First-principles data

Formula, Space group, Case, Method, Remark, Result
*CH3OH → *CH3O + *H on the N/Ti-terminated TiN(100) facet, -, -, r2SCAN+rVV10//rev-vdW-DF2, the same calculation in rev-vdW-DF2 missed its lab check, activation barrier relative to the adsorbed reactant 0.36 eV; E_TS relative to the gas-phase reactant -0.48 eV
alpha-quartz GeO2, "P3121, no. 152", gallium-on-germanium substitution, r2SCAN with HSE06 band edges + a polaron self-interaction correction, the host's gap may be too narrow; the carriers probably lie mostly on the host's atoms; this method missed its lab check, acceptor ionization energy (0/-1) 2.24 eV; E_CBM - E(0/-1) 3.24 eV
AlRh, "Pm-3m, no. 221", "unsupported 0.42-nm-thick nanosheet with (110) faces, made, 2 atomic layers, 300 K, current along [001]", PBEsol + non-self-consistent spin-orbit coupling on rescaled r2SCAN geometries, not checked against measurements, ballistic Landauer conductance per unit width at μ − E_F = -0.2 eV 5.51 G₀/nm; ballistic Landauer conductance per unit width at μ − E_F = -0.1 eV 5.15 G₀/nm; ballistic Landauer conductance per unit width at μ − E_F = +0.1 eV 4.71 G₀/nm; ballistic Landauer conductance per unit width at μ − E_F = +0.2 eV 4.82 G₀/nm
polar o-Hf0.5Zr0.5O2 with 6.25% of the cations replaced by Ge, -, "(111) film at -2% biaxial strain, one quasi-random Hf15Zr15Ge2O64 cell, uniform polarization reversal with the polar and spacer layers swapping roles", LDA, the same calculation in r2SCAN+rVV10 missed its lab check; real films switch at far lower fields, "intrinsic E_c from the steepest slope of the path (forward) 7.2 MV/cm; intrinsic switching field from the maximum slope of the energy path, backward 7.1 MV/cm"
amorphous InGaZnO4, -, "O atom (bonded to 3 Ga; to 1 In and 2 Ga without the defect; 2.89 Å from the defect) at interstitial H (charge -1; as H on metal; nearest metals In at 1.8 Å, Zn at 2.0 Å, Ga at 2.9 Å, Ga at 3.0 Å and Ga at 3.2 Å)", r²SCAN, such values missed their lab check; a learned potential made the glass; usually not the lowest form at this charge; includes a lasting rearrangement of the glass, C_Q(¹⁷O) 5.21 MHz; EFG asymmetry parameter η 0.67
three-Ga-backed N dangling-bond trap near the Al2O3-on-GaN(0001) interface, -, "1.1 Å into the GaN from interface 2, the N face, (000-1), of GaN against Al2O3, total charge 0, reaction: among the atoms of N• + H2, a step that breaks N-H and forms N-H", RPBE, one path at one site in one model; not checked against measurements, E_FS − E_IS 0.00 eV
SiO2(101) (α-cristobalite) with 4.9 F nm⁻², -, "ligand transfer F* + HI → I* + HF, which hands I to a top Si atom (originally bonded to 3 O and 1 F), 1.63 nm² cell", HSE06-D3(BJ)//r2SCAN+rVV10, not checked against measurements, "adsorption energy of the unreacted molecule (negative = exothermic) -0.30 eV; net reaction energy including product desorption, relative to the separated reactants 0.54 eV; reaction energy before product desorption, relative to the separated reactants 0.37 eV; desorption energy of the gaseous reaction product 0.17 eV"
non-crystalline In-Ga oxide of metal composition In:Ga = 2:1, -, metal atom (of those within 4 Å) whose 1s level changes most at an O vacancy (charge +2), HSE06 on r2SCAN geometries, such values missed their lab check; a learned potential made the glass; some sites aren't minima in HSE06; some sites include a lasting rearrangement of the glass, average absolute value of e²qQ/h (C_Q) for ⁷¹Ga at 4 such sites occupied by gallium 20.2 MHz; absolute ⁷¹Ga C_Q (lowest of 4 sites where that metal is Ga) 9.4 MHz; maximum absolute ⁷¹Ga quadrupolar coupling constant C_Q among 4 sites where that atom is Ga 31.9 MHz; 1σ dispersion of the absolute quadrupole coupling constant C_Q of gallium-71 over 4 sites occupied by gallium 11.4 MHz
WCl6 on an otherwise clean Ir(111) surface, -, "coverage 0.98 per nm², intact", vdW-DF2, "the same calculation in r2SCAN+rVV10 missed its lab check; at best metastable, as a reacted form is lower in r2SCAN+rVV10", adsorbate binding energy E_b (more negative = stronger binding) -1.49 eV
the reaction CH3C(O)O* → CH2C(O)O* + H* on Ni(111), -, -, r2SCAN+rVV10//rev-vdW-DF2, not checked against measurements, reaction energy at infinite separation of the adsorbed species 0.45 eV
decomposition of surface-bound SiI3CH3 to surface-bound SiI2CH3 and iodine adatom on Mo(110), -, -, RPBE//rev-vdW-DF2, "it probably has a faster way to split; no saddle, as the path falls straight to the products; a reactant or product has no intact minimum; further bonds break past the saddle", "highest energy on the proposed pathway, relative to the vapour-phase reactant -0.24 eV"
reaction Ru(CH3CH)Cp(CO)2* → RuCp(CO)2* + CH3CH* on Ru(0001), -, -, RPBE//rev-vdW-DF2, "the barrier may be too low, as DFT didn't follow the whole path", activation barrier relative to the adsorbed reactant 0.04 eV
"HCHO adsorbed on hydroxylated monoclinic ZrO2(-111), with 4.5 bridging OH per nm²", -, "coverage 0.75 per nm², intact", rev-vdW-DF2//r2SCAN+rVV10, not checked against measurements; a bond of the surface opens, adsorbate binding energy E_b (more negative = stronger binding) -1.35 eV
amorphous Si3N4 with 4.3 NH2 and 4.3 NH per nm², -, "(tert-butyl)(dimethylamino)dimethylsilane adsorbed, 1.16 nm² cell, gas at 10 Pa", transition-state theory on rev-vdW-DF2//r2SCAN+rVV10, not checked against measurements; one patch of a glass that a learned potential made; the slab has a lower form, "log10 θ_eq of the intact molecule at 250 °C, neglecting reactions -9.2"
decomposition of adsorbed MoO(HCl)NCl to adsorbed MoONCl and HCl over the Mo/N-terminated (001) surface of β-Mo2N, -, -, harmonic transition-state theory on RPBE//rev-vdW-DF2, a bond is so stretched that an adsorbate may be little more than its pieces, log10 k_fwd (s⁻¹) at 200 °C 10.6; log10 k_fwd (s⁻¹) at 300 °C 11.0; log10 k_fwd (s⁻¹) at 400 °C 11.2
m-HfO2, -, "carbon interstitial, net spin 0 μB at charge 0 and 1 μB at charge -1, in a metastable form at charge 0", HISS, one charge is never the lowest (negative U), "mass-weighted lattice relaxation ΔQ between the 0 and -1 charge states 3.14 amu^½ Å; max. atomic displacement, 0/-1 0.37 Å"
subsurface interstitial H under the Si-terminated PtSi(011) surface, -, "axes b < a < c, 1.3 H atoms/nm², most stable site 2.37 to 4.73 Å deep", r2SCAN+rVV10 on rescaled rev-vdW-DF2 geometries, "the same calculation in rev-vdW-DF2 missed its lab check on pure metals; reference state: run without spin, though it may be magnetic", relative energy (on-surface hydrogen taken as zero) 2.23 eV
aluminum-doped tetragonal Hf0.75Zr0.25O2 (space group P42/nmc) with Al on 12.5% of its cation sites and compensating vacancies on 3.12% of its O sites, -, "stress-free, one quasi-random Hf21Zr7Al4O62 cell", PBEsol, "not checked against measurements; the tetragonal cell is distorted, and is tetragonal only on average", average high-frequency dielectric constant ε_∞ 4.97
reaction Ir(cod)* → Ir* + cod* on Si-terminated IrSi(011) (axes b < a < c), -, "cod: 1,5-cyclooctadiene", harmonic transition-state theory on RPBE//rev-vdW-DF2, "only an estimate, as no saddle converged", log10 k_fwd (s⁻¹) at 200 °C -9.4; log10 k_fwd (s⁻¹) at 300 °C -5.2; log10 k_fwd (s⁻¹) at 400 °C -2.3; base-10 logarithm of the per-site reverse rate constant in s⁻¹ at 300 °C and unit coverages 11.6
alpha-Al2O3, -, "ruthenium-on-aluminum substitution, in its lowest form at each charge", DD-r2SCAN, the supercell may bias an open shell's anisotropy; not checked against measurements, "lowest principal value of the defect elastic dipole, q = +1, Fermi energy at the valence-band maximum (expansion positive) 6.2 eV; middle of the three eigenvalues of the elastic dipole P, charge state q = +1, Fermi level pinned at the VBM, P > 0 for expansion 8.8 eV; most positive principal value of the elastic dipole tensor for charge state +1, Fermi level pinned at the VBM (positive for an expansive defect) 15.6 eV"
otherwise uncovered silicon (001) surface with 2×1 periodicity, -, "reaction Ga(CH3)2* → GaCH3* + CH3* (decomposition of an adsorbed fragment; the group's CH3 moves to a surface Si atom that is three or more bonds from its site, and its Ga atom bonds to a surface Si atom that is two bonds from its site) at the two atoms of one dimer (Si-Ga(CH3)2 and Si-CH3), 2.36 nm² cell", RPBE//r2SCAN+rVV10, not checked against measurements, reaction energy into the product at the optimal site identified -1.19 eV
one added water molecule (whole or as two hydroxyls) in amorphous In-Zn oxide (In:Zn = 1:1), -, -, HISS, "a learned potential made the glass; not checked against measurements, and a related check on crystals missed", standard deviation over sites beside voids of the energy as two hydroxyls less that as the whole molecule 0.56 eV
gas-phase dissociative ionization e⁻ + tBuCHO → tBu + HCO⁺ + 2 e⁻, -, "parent molecule: 2,2-dimethylpropanal", r2SCAN-D4//ωB97X-D3(BJ), -, 0 K thermochemical threshold energy 11.51 eV
T-phase (P4mm) PbTiO3 (001) layer between two grounded Cu (001) contacts, -, "17 cation planes thick, ending in PbO, fcc Cu strained to fit the film, abrupt single-domain model", RPBE on r2SCAN+rVV10 geometries, "the same calculation in r2SCAN+rVV10 missed its lab check; the electrode is strained by up to 8.7%; a band edge is near the Fermi level in r2SCAN+rVV10, so carriers may spill into the film; includes any change in the interface's bonding", electron barrier with polarization pointing away from the electrode minus that with it pointing toward the electrode 1.05 eV
aqueous cleavage of the Si-Si bond of Si(SiH3)(PH2)(OH)-SiH3 (a cluster model of silicon with phosphorus) by HF2⁻, -, "3 further explicit waters, etchant at 1 mol/L, associative path", ωB97M-V/C-PCM//B3LYP-D4, this method missed its lab check, "Gibbs free energy of association of the separated reactants into the reactant complex at 25 °C 23.4 kJ/mol; relative Gibbs free energy of TS1 (Si-F bond forming and 2 H transfers, 25 °C, separated reactants set to zero) 49.7 kJ/mol; Gibbs free energy of the intermediate (adduct) relative to the separated reactants at 25 °C 37.6 kJ/mol; free energy of the second transition state (Si–Si bond breaking, 3 hydrogen transfers) with respect to the isolated reactants at 25 °C 73.3 kJ/mol; G_rel of the product complex (25 °C, reference: infinitely separated reactants) -97.5 kJ/mol"
[Sn(H2O)5]²⁺ + C2H4NO2⁻ = [Sn(C2H4NO2)(H2O)2]⁺ + 3 H2O (aqueous), -, "ligand, in any protonation state: glycinate", ωB97M-V/SMD//B3LYP-D4 with no outer waters, this method missed its lab check; the method's mean absolute error on like measurements is 8.1 log units, log stability constant (log₁₀ K) at 25 °C 17.5; ΔG°_rxn(25 °C) -99.8 kJ/mol
h-BN, "P63/mmc, no. 194", hafnium-on-boron substitution, HSE06, "spin-orbit coupling matters here, and is left out; less sure for a partly filled d or f shell; the host's gap may be too narrow; this method missed its lab check", E(+1/0) - E_VBM 3.88 eV; donor ionization energy (+1/0) 1.63 eV; acceptor ionization energy (0/-1) 4.71 eV; E_CBM - E(0/-1) 0.80 eV
"hydrogenated amorphous silicon carbide (a-SiC:H, 42 at.% H, Si40C44H60 cell)", -, "reaction Si-CH3 + NH3 → Si-NH2 + CH4 of one molecule with one Si-CH3 bond, lowest found in a search over such bonds", rev-vdW-DF2 on r2SCAN+rVV10 geometries, "barely checked against measurements; the glass is a bond-switching model; probably about 0.2 eV too low, to judge by coupled cluster on molecules", E_TS (vs. free gas + empty glass) 1.76 eV
B-O bond-breaking reaction in wet etching of borosilicate glass (modeled as a BF2-OSi(OH)3 cluster) by aqueous HF2⁻, -, "3 further explicit waters, etchant at 1 mol/L, associative path", ωB97M-V/SMD//B3LYP-D4, "this method missed its lab check; rough, as its top isn't a saddle; a lower path may exist", ΔG‡ component at 25 °C from the electronic energy in vacuum 149.6 kJ/mol; continuum solvation contribution to ΔG‡ at 25 °C -23.0 kJ/mol; zero-point correction to the Gibbs free energy barrier at 25 °C -6.1 kJ/mol; thermal enthalpy contribution to the Gibbs free energy of activation at 25 °C 4.6 kJ/mol; entropic contribution (−TΔS‡) to the Gibbs free energy of activation at 25 °C -12.7 kJ/mol
bare W(110), -, "tetrakis(dimethylamido)hafnium adsorbed on a full inhibitor layer of butanethiol (bound by BuSH → C4H9* + S* + ½ H2; 2.7 per nm²), 1.48 nm² cell, gas at 10 Pa", transition-state theory on rev-vdW-DF2//r2SCAN+rVV10, not checked against measurements; with estimated vibrations, "log10 θ_eq of the intact molecule at 250 °C, neglecting reactions -8.7"
alpha-AlF3, -, chromium interstitial, r²SCAN, "the guest may have taken a host atom's site; may be far off, from a poor partition", chromium Bader net charge at a total defect charge of +3 2.06 e; chromium Bader net charge at a total defect charge of -1 0.68 e; chromium Bader net charge at a total defect charge of -2 -0.13 e
(3 NH2 + NH3)/GaN(0001) with one adsorbate atop every surface Ga, -, "band of the less bonded N-H stretch of hydrogen-bonded NH2 bonded to Ga (3 modes per cell), 1.0 nm² cell", rev-vdW-DF2, the slab has an unscreened polarization field, intensity-weighted average harmonic wavenumber 3378 cm^-1